crystal; space group; functional; remark; magnetization M [μB/atom]
Y₂Au₂Sn; No. 136; r2SCAN meta-GGA; -; 0.00
CuBe₂AlSe₄; No. 82; r2SCAN meta-GGA; -; 0.00
CaBeP₂; No. 62; r2SCAN meta-GGA; -; 0.00
Cs6Sr2Si2S8IBr; P21; r2SCAN meta-GGA; -; 0.00
CaZnP2; P21/m; r2SCAN meta-GGA; -; 0.00
Ta₉VO₂₅; No. 82; r2SCAN+U; -; 0.00
ZnAl₂GeN₄; No. 82; r2SCAN meta-GGA; -; 0.00
BaLaScZrO₆; No. 11; DFT-LDA; -; 0.00
YGa2; P6/mmm; r2SCAN meta-GGA; -; 0.00
LaNpO₄; No. 166; r2SCAN+U; the magnetic order is undecided; 0.33
CaF2; Fm-3m; r2SCAN meta-GGA; -; 0.00
CsFeF₆; No. 148; HSE06 hybrid DFT; the magnetic order is undecided; 0.00
MgZr₄N₆; No. 15; r2SCAN meta-GGA; -; 0.00
Hf(SeO₃)₂; No. 148; r2SCAN+rVV10; -; 0.00
KTmO₂; No. 166; HSE06 hybrid DFT; 4f moments left out; 0.00
ReB2-type WB₂; No. 194; optB86b-vdW; -; 0.00
D03 Ta3W; Fm-3m; r2SCAN meta-GGA; -; 0.00
SnSi; F-43m; r2SCAN meta-GGA; -; 0.00
B₃ON₂F; No. 8; r2SCAN+rVV10; -; 0.00
Ba₂C₃; No. 12; r2SCAN meta-GGA; -; 0.00
Ga₂GeSbAs; No. 44; r2SCAN+rVV10; -; 0.00
Cu4CdZnO8; I-4; HSEsol; -; 0.00
cubic langbeinite-type K₂Cd₂(SO₄)₃; -; HSE06 hybrid DFT; -; 0.00
YbLu3AlSiO9; P21/c; r2SCAN meta-GGA; -; 0.00